Computed values

RPBE//rev-vdW-DF2 gives O2_ad → 2 O_ad on Ru(0001) with a preadsorbed O layer of 11.8 atoms nm⁻² (simulation cell of 1.02 nm² in the surface plane) (remark: any barrier to entering the layer is left out) an energy of the transition state relative to the gas-phase reactant of 0.01 eV.
optB88-vdW//rev-vdW-DF2 predicts that the dissociation step H2(a) → 2 H(a) over Mo(321) with an adlayer of 5.4 SiCl per nm² (simulation cell of 1.11 nm² in the surface plane) (remark: the same calculation in rev-vdW-DF2 missed its lab check on clean surfaces' barriers; the layer is metastable) has an energy of the transition state relative to the gas-phase reactant of -0.15 eV and an energy of the transition state less that on the clean surface, both relative to the gas of 0.21 eV.